DFT results

r²SCAN run on SnZn2 (#44) finished: wavelength (dip in reflectance) = 580 nm, reflectance (dip in reflectance) = 74 %